DFT results

a 4-atom Mn cluster on monolayer MoSe2, lowest form found, unreacted with the surface | r2SCAN+rVV10 (remark: this method missed its lab check; rests on an intact structure that is metastable against reacting with the surface) | energy to remove one atom from the cluster as an isolated adatom: 1.11 eV | reaction energy for dissociation into adsorbed fragments of 2 and 2 atoms: 1.64 eV
4-atom Ni nanocluster on the clean (10-10) face of wurtzite-type ZnO, minimum-energy configuration found, non-reacted with the surface | rev-vdW-DF2 (remark: the same calculation in r2SCAN+rVV10 missed its lab check; the intact adatom is only metastable; rests on an intact structure that is metastable against reacting with the surface; a cluster changed between flat and heaped in this method; the flat form isn't level) | energy to remove one atom from the cluster as an isolated adatom: 0.84 eV
3-atom Ag cluster on the β-Si3N4(10-10) surface with NH2 and NH groups at 4.5 and 4.5 per nm², respectively, minimum-energy configuration found, non-reacted with the surface | r2SCAN+rVV10 (remark: this method missed its lab check; may include a change of the surface itself) | energy to remove one atom from the cluster as an isolated adatom: 1.07 eV
Fe 4-atom cluster supported on TiN(111) with a complete O layer occupying the next layer of N sites, minimum-energy configuration found, non-reacted with the surface | r2SCAN+rVV10 (remark: this method missed its lab check; rests on an intact structure that is metastable against reacting with the surface; an idealized termination) | energy to remove one atom from the cluster as an isolated adatom: 0.61 eV
supported Rh_6 cluster on bare m-WO3(001), minimum-energy configuration found, non-reacted with the surface | DFT-PBEsol (remark: the same calculation in r2SCAN+rVV10 missed its lab check; may include a change of the surface itself) | energy to remove one atom from the cluster as an isolated adatom: 0.92 eV
5-atom Ag cluster on the clean buckled-dimer Ge(100)-p(2×2) surface, minimum-energy configuration found, non-reacted with the surface | rev-vdW-DF2 (remark: the same calculation in r2SCAN+rVV10 missed its lab check; may include a change of the surface itself; an atom lies within the surface) | energy to remove one atom from the cluster as an isolated adatom: 0.33 eV
clean RuO2(110) surface with an adsorbed Pt_3 cluster, minimum-energy configuration found, non-reacted with the surface | DFT-PBEsol (remark: the same calculation in r2SCAN+rVV10 missed its lab check; includes a change of the slab's own moment; the slab's magnetism may be an artefact) | energy to remove one atom from the cluster as an isolated adatom: 1.36 eV
a 6-atom Al cluster on bare TaC(100), lowest form found, unreacted with the surface | DFT-PBEsol (remark: the same calculation in r2SCAN+rVV10 missed its lab check; a larger cell may hold a lower, longer shape) | energy to remove one atom from the cluster as an isolated adatom: 0.55 eV